Computed values

When the (101) surface of Fe3Co2Ir3 (P4/mmm) is calculated with DFT-r2SCAN, the vacuum work function is 4.33 eV.

When a (331)-oriented surface of beta1-Cu3Al (Fm-3m) is calculated with DFT-r2SCAN, the vacuum work function is 4.61 eV.